Computed values

When SrSn2SbAs (C2/m) is calculated with optB88-vdW, the volume per atom is 32 Å³ per atom.
We ran r²SCAN+rVV10 on CoRuZrSc (P4mm, no. 99) and found that its volume per atom is 16 Å³ per atom.